DFT results

crystal, case, method, remark, ΔE_VBM with respect to the wurtzite phase (aligned at anion sites) [eV], "CBO with respect to the wurtzite phase (anion-aligned, positive if higher than in wurtzite) [eV]"
"Mg-doped layered hexagonal ZnO (33.3% of cation sites, layers held flat)", "stress-free, one quasi-random Zn32Mg16O48 cell", HSE06 on r²SCAN+rVV10 geometries, not checked against measurements, 0.30, 0.12
zinc blende AlN with Ca on 4.17% of the cation sites and Hf on 4.17% of the cation sites, "stress-free, one quasi-random Al44Ca2Hf2N48 cell", HSE06 on r²SCAN+rVV10 geometries, not checked against measurements, 0.58, -1.08
"In-doped layered hexagonal Al0.83Sc0.17N (8.33% of cation sites, layers held flat)", "stress-free, one quasi-random Al36Sc8In4N48 cell", HSE06 on r²SCAN+rVV10 geometries, not checked against measurements, 1.16, 0.18
cubic zinc-blende Al0.67Sc0.33N with Ti substituted on 12.5% of the cation sites and 4.17% of the cation sites left vacant for charge compensation, "stress-free, one quasi-random Al24Sc16Ti6N48 cell", HSE06 on r²SCAN+rVV10 geometries, not checked against measurements, 0.21, -0.72
"Ga-doped layered hexagonal Al0.83Sc0.17N (50% of cation sites, layers held flat)", "stress-free, one quasi-random Ga24Al16Sc8N48 cell", HSE06 on r²SCAN+rVV10 geometries, not checked against measurements, 0.97, 0.07
layered hexagonal (held flat) Al0.67Sc0.33N with La on 4.17% of the cation sites, "stress-free, one quasi-random Al30Sc16La2N48 cell", HSE06 on r²SCAN+rVV10 geometries, not checked against measurements, 0.96, -0.68
"layered hexagonal Al0.75Sc0.25N alloyed with Ca and Zr (4.17% and 4.17% of the cation sublattice, respectively), flat layers imposed", "stress-free, one quasi-random Al32Sc12Zr2Ca2N48 cell", HSE06 on r²SCAN+rVV10 geometries, not checked against measurements, 0.98, -0.33
zinc blende Ga0.75Sc0.25N with Al on 16.7% of the cation sites, "stress-free, one quasi-random Ga28Sc12Al8N48 cell", HSE06 on r²SCAN+rVV10 geometries, not checked against measurements, -0.12, -0.21
"scandium-doped GaN, rocksalt phase, doping level 41.7% of cation sites", "stress-free, one quasi-random Ga28Sc20N48 cell", HSE06 on r²SCAN+rVV10 geometries, not checked against measurements, 0.73, -0.36
"zb-AlN:Mg,Si with Mg on 8.33% and Si on 8.33% of cation sites", "stress-free, one quasi-random Al40Mg4Si4N48 cell", HSE06 on r²SCAN+rVV10 geometries, not checked against measurements, 0.30, -1.02
layered hexagonal (held flat) Ga0.75Sc0.25N with Gd on 16.7% of the cation sites, "stress-free, one quasi-random Ga28Sc12Gd8N48 cell", HSE06 on r²SCAN+rVV10 geometries, not checked against measurements; 4f levels left out, 0.85, -0.14
"scandium-doped AlN, rocksalt phase, doping level 25% of cation sites", "stress-free, one quasi-random Al36Sc12N48 cell", HSE06 on r²SCAN+rVV10 geometries, not checked against measurements, 1.10, -0.73